Computed values

r2SCAN run on a Si dangling bond (backed by three C) near the interface of SiO2 on the polar faces of 4H-SiC (model 3), 0.6 Å into the 4H-SiC from interface 1, the Si face, (0001), of 4H-SiC against SiO2, total charge 0, reaction: Si• + NH3 → Si-NH2 + H (remark: one path at one site in one model; the bonds that change differ from those named; the released atom ends up bonded, not free; not checked against measurements) finished: initial-state energy, EIS, with the lone neutral dangling bond and NH3 in the gas phase as the energy zero = -1.00 eV, apparent activation energy relative to the separated neutral dangling bond and gas-phase NH3 = -0.35 eV, EFS relative to neutral DB + NH3(g) = -2.04 eV
HISS run on an As dangling bond (backed by two Ga) near the interface of Al2O3 on As-terminated GaAs(001), 0.7 Å into the GaAs from interface 1, the upper As-terminated (001) face of GaAs against Al2O3, total charge 0, reaction: among the atoms of As• + NH3, a step that breaks As-As, Al-N and N-H and forms As-N, As-H and Al-N (remark: one path at one site in one model; the dangling bond's spin starts on another atom; not checked against measurements) finished: initial-state energy, EIS, with the lone neutral dangling bond and NH3 in the gas phase as the energy zero = -0.48 eV, EFS relative to neutral DB + NH3(g) = 0.36 eV